Calculated properties

At the CCSD(T)//ωB97X-D3(BJ) level, the gas-phase reaction e + MoCl(CO)₂ → CO⁺ + MoCl(CO) + 2e (remark: not checked against measurements; a ground state's spin is unsure) shows a thermochemical onset at 0 K of 15.21 eV.
According to RPBE//rev-vdW-DF2, the reaction Sc(MeCp)2* + H* → Sc(MeCp)* + MeCpH* on Al/Sc-terminated Al3Sc(111) (MeCpH: 1-methylcyclopentadiene) (remark: this method puts whole depositions too far uphill) has a reaction energy at infinite separation of the adsorbed species of 0.48 eV.
According to B3LYP-D4/C-PCM, the second transition state in the aqueous cleavage of the Si-C bond of Si(OH)3-CH2SiH3 (a cluster model of SiC or SiCO) by acid hydrolysis with H3O⁺ (6 further explicit waters, etchant at 1 mol/L, direct path with no adduct; at this point: Si-O forms and Si-C breaks) has a Si–C distance to the leaving group of 2.284 Å, a modulus of the imaginary frequency ω_i of 114 1/cm, a r(Si–O, forming) of 3.096 Å and an angle between the incoming and leaving groups at the reaction center of 178 deg.
According to r2SCAN, the intrinsic Frank partial in aluminum arsenide (F-43m) (1/3⟨111⟩ partial dislocation, line along ⟨110⟩, fault in the (111) plane, core configuration of lowest energy found, periodic dipoles with 17 Å between cores) (remark: not checked against measurements) has a shortest Al-As bond length at the Al core of 2.40 Å, a length of the most extended aluminum–arsenic bond at the aluminum core of 2.58 Å, a minimum Al-Al bond length at the Al core of 2.57 Å and a length of the most extended aluminum–aluminum bond at the aluminum core of 2.60 Å.
At the r2SCAN+rVV10 level, (cyclopentadienyl)tris(dimethylamido)hafnium adsorbed on a full inhibitor layer of trichloro(propyl)silane (bound by Si(nPr)Cl3 + H* → SiC3H7Cl2* + HCl; 2.5 per nm²) on amorphous HfO₂ surface with an OH density of 6.7 nm⁻² (A = 1.19 nm² per cell) (remark: one patch of a glass that a learned potential made) shows a smallest separation between an H atom of the molecule and an Cl atom of an inhibitor of 2.80 Å, a vertical distance of the precursor's Hf above the undisturbed layer's highest heavy atom of 1.5 Å and a net Bader charge of the adsorbed molecule of 0.01 e.
At the RPBE on r2SCAN+rVV10 geometries level, one Mg atom on free-standing pristine graphene (remark: the same calculation in r2SCAN+rVV10 missed its lab check) shows a binding energy at the most stable site, relative to the free atom (positive = bound) of -0.05 eV and a saddle-point energy for passing through, measured from the free-atom limit of 9.94 eV.
At the HSE06 level, the point defect B_Si in hafnium orthosilicate (I4₁/amd) (charge +1, spin 1, about C2v symmetry, nucleus: O with 1 B at 1.55 Å and 2 Hf at 2.32 to 2.46 Å, with the most spin, mean of 2 alike) (remark: a lower, rearranged state exists) shows a smallest-magnitude principal value of the ¹⁷O hyperfine tensor of 37.7 MHz, a ¹⁷O HFC principal value A_ii (second largest in magnitude) of 37.9 MHz, a ¹⁷O HFC principal value A_ii (greatest in magnitude) of -154 MHz and a core-polarisation term of the isotropic ¹⁷O HFCC of 54.1 MHz.
At the r2SCAN+rVV10 level, CF₂ on β-Ga₂O₃(010) with a fluorinated surface of 2.9 terminal and 8.7 bridging F per nm² (coverage 0.73 × 10¹⁴ cm⁻², molecular state) (remark: the surface is metastable, as it has a lower form; a bond of the surface opens) shows an energy cost of deforming the surface to its adsorbed geometry of 1.99 eV, an adsorbate preparation energy of 0.06 eV, an adsorbate-slab interaction energy, excluding deformation energies of -3.93 eV, a non-local van der Waals contribution to the adsorption energy of -0.18 eV, a zero-point energy change upon adsorption (ΔZPE) of 0.12 eV and a highest harmonic vibrational frequency of the adsorbate of 1211 1/cm.